Simulation summary

Within ωB97M-V//ωB97X-D3(BJ), the gas-phase ion-pair formation e⁻ + ZrCl2(OMe)2 → ZrCl(OMe)2⁺ + Cl⁻ + e⁻ (remark: not checked against measurements) is found to have a thermochemical threshold energy at 0 K of 7.99 eV.